Calculated properties

* Ba2Ag (C2/m, monoclinic): r2SCAN meta-GGA stiffness matrix element C11 19.2 GPa, stiffness matrix element C12 9.9 GPa, stiffness matrix element C13 6.4 GPa, stiffness matrix element C22 24.3 GPa, stiffness matrix element C23 7.1 GPa, stiffness matrix element C33 29.1 GPa
* Ti3SbTe3 (P63/m, hexagonal): r²SCAN+rVV10 stiffness matrix element C11 71.2 GPa, stiffness matrix element C12 29.2 GPa, stiffness matrix element C13 31.9 GPa, stiffness matrix element C33 94.0 GPa, stiffness matrix element C44 44.1 GPa